## Na3VO4 (space group I-42m), (100) surface, 7.5 Å film
PBEsol results
ionization potential: 5.53 eV

## monoclinic ScGaYAlN4 (space group Pm, monoclinic)
PET-OMat-S (machine-learned potential) results
shear modulus (Hill average): 44.52 GPa
Young's modulus (Hill average): 120.7 GPa
highest zone-centre vibration of the computed cell: 729.0 cm⁻¹
Poisson's ratio (Hill average): 0.356
longitudinal speed of sound in a polycrystal: 6.734 km/s
transverse speed of sound in a polycrystal: 3.185 km/s

## monoclinic NbMoAs4 (space group C2/m, monoclinic), (100) face, slab thickness = 8.4 Å
PBE results
density of states within about 0.2 eV of the Fermi level: 0.698 states/eV per atom

## MgCdZnTe3 (space group P63mc), (10-10) surface, 3.9 Å film
PBEsol results
mean distance to the nearest neighbour: 2.654 Å
distance between the film's outermost nuclei: 2.094 Å
shortest distance between two atoms: 2.563 Å

## tetragonal NaAgAu2F8 (space group I422, tetragonal)
HSE06 results
computed band gap: 2.85 eV

## tetragonal MnCo2Pd (space group P4mm, tetragonal), (110) face, slab thickness = 5.8 Å
PBE results
mean distance to the nearest neighbour: 2.461 Å
distance between the film's outermost nuclei: 4.179 Å
shortest distance between two atoms: 2.299 Å

## orthorhombic ZnTiO3 (space group Pna21, orthorhombic), (010) face, slab thickness = 7.6 Å
PBE+U results
ionization potential: 6.98 eV

## monoclinic HfTaSe4 (space group P2/m, monoclinic), 2D sheet, 2L
rev-vdW-DF2 results
work function: 5.04 eV

## monoclinic ordered Mg0.2Cd0.4Zn0.4Te (space group Cm, monoclinic), neutral Te vacancy (next to 1 Mg and 3 Zn), calculated in a cell of 30 atoms
PBE0 results
computed widest gap near the Fermi level: 2.360 eV
computed gap between filled and empty levels: 2.360 eV

## LaLuY2O6 (space group P3m1)
PBE results
remark: doubtful: the cell and its end members may not have kept one structure
energy of mixing from LaYO3 and LuYO3 in the P3m1 structure: 21.63 meV/atom

## YCBr (space group C2/m), neutral C interstitial, 24-atom cell
PBE+D3(BJ) results
largest shift of a host atom: 0.724 Å

## monoclinic ordered Ga0.8Al0.2P0.4As0.6 (space group Cm, monoclinic), Ge on the As site (site 2 of 3), 1 of 9 replaced
SevenNet-l3i5 (machine-learned potential) results
substitution energy: 0.88 eV

## hexagonal TaMoSe4 (space group P-6m2, hexagonal), neutral interstitial Cu atom, calculated in a cell of 24 atoms
PBE+D3(BJ) results
largest shift of a host atom: 0.217 Å

## BaSnS2, (010)-cut slab, with a thickness of about 12 Å
HSE06@PBE results
computed smallest direct gap: 2.526 eV

## B2 CuZn, (110) face, slab thickness = 10.5 Å
revPBE+D3(BJ) results
remark: doubtful: it includes the strain energy of another functional's geometry
surface energy: 2.20 J/m²

## La2Zr2O7 pyrochlore
PBE results
computed band gap: 3.97 eV